{"formula": "K2MnV2O7", "sg": "P-421m, tetragonal", "case": "(201) surface plane", "xc": "r2SCAN+U", "remark": "perhaps lowered by a distortion", "surface energy [J/m²]": 0.54}
{"formula": "WO3", "sg": "Fd-3m, cubic", "case": "(111) surface plane", "xc": "r2SCAN+U", "remark": "perhaps lowered by a distortion", "surface energy [J/m²]": 0.65}
{"formula": "BaPt3Zn2", "sg": "Cmmm, orthorhombic", "case": "(130) surface plane", "xc": "r2SCAN+rVV10", "surface energy [J/m²]": 1.36}
{"formula": "Cr3Si4", "sg": "I4/mmm", "case": "(110) surface, no spin", "xc": "r2SCAN", "surface energy [J/m²]": 1.93}
{"formula": "Sc3Si5", "sg": "P-62m", "case": "(20-21) surface", "xc": "r2SCAN", "surface energy [J/m²]": 1.17}
{"formula": "RbPbNb3MoO12", "sg": "R3m", "case": "(11-26) surface", "xc": "r2SCAN", "remark": "perhaps lowered by a distortion", "surface energy [J/m²]": 0.52}
{"formula": "rhombohedral NaNbO3", "sg": "R3c, rhombohedral", "case": "(11-20) surface plane", "xc": "r2SCAN", "surface energy [J/m²]": 1.12}
{"formula": "LaZn10Al", "sg": "I41/amd, tetragonal", "case": "(301) surface plane", "xc": "r2SCAN", "surface energy [J/m²]": 1.11}
{"formula": "NiMnCr2O6", "sg": "R3, rhombohedral", "case": "(11-20) surface plane", "xc": "r2SCAN+U", "surface energy [J/m²]": 1.64}
{"formula": "Hf3VB8", "sg": "P6/mmm, hexagonal", "case": "(10-14) surface plane", "xc": "r2SCAN", "surface energy [J/m²]": 2.74}
{"formula": "ClO3F", "sg": "R3m, rhombohedral", "case": "(31-42) surface plane", "xc": "r2SCAN+rVV10", "surface energy [J/m²]": 0.08}
{"formula": "Tl2PdAs4Se8", "sg": "P-1, triclinic", "case": "(010) surface plane", "xc": "r2SCAN+rVV10", "surface energy [J/m²]": 0.33}